Computed values

hexagonal MoCrC2 (P63/mmc) by PET-OMat-S (machine-learned potential) (remark: without LO-TO splitting) → highest optical phonon frequency at Γ 747 cm-1
trigonal ordered GaAs0.5Sb0.5 (P3m1), constrained to the In2AsSb lattice by DFT (PBEsol) → lowest q = 0 optical phonon frequency ν_opt (minus sign if imaginary) 50.78 cm-1
Cd2SeS (P-4m2), +1% uniaxial strain along [100] by DFT (PBEsol) → mean atomic volume 26.5 A^3/atom
orthorhombic CeGdCuO4 (Cmcm) by MACE-MPA-0 (machine-learned potential) → polycrystalline shear modulus in the Voigt-Reuss-Hill approximation 57.63 GPa, VRH Young's modulus 152.8 GPa
FeIr3PtNi3 (P-4m2) by DFT (PBEsol) → magnetic moment 0.38 μ_B/atom
Hf2Zr2C3N (R-3m), +1.6% biaxial strain in the (10-10) plane, other dimensions held by WC → average DOS within approximately ±0.2 eV of the Fermi level 0.175 states/eV per atom
InGaPAs (Pmm2), +1.5% biaxial strain in the (001) plane by DFT-LDA → lowest q = 0 optical phonon frequency ν_opt (minus sign if imaginary) 66.56 cm-1
orthorhombic PTaO4 (Cmmm), +1% [010] uniaxial strain by DFT (PBEsol) (remark: without LO-TO splitting) → highest optical phonon frequency at Γ 795 cm-1